Calculated properties

Task: estimate the DFT-PBEsol result for layered perovskite Sr2TiO4 (ε_biax = +0.75% in the (100) plane).
Answer: elastic strain energy 1.377 meV atom⁻¹ and mean biaxial stress (tension positive) 2.140 GPa

Task: estimate the PBE0@PBE result for ordered WS1.5Se0.5 (#6).
Answer: calculated energy band gap 2.0 eV

Task: estimate the GLLB-SC result for tetragonal BaTiO3 (uniaxial strain ∥ [001]: -4.5%).
Answer: effective mass of electrons 0.84 m_e
Experimentally, unstrained BaTiO3 (P4mm) has an electron mass of 6.5 m_e.

Task: estimate the DFT-PBEsol result for MoSi2-type Au2Al.
Answer: minimum optical phonon frequency ω_min at the Γ point (imaginary modes negative) 92.11 1/cm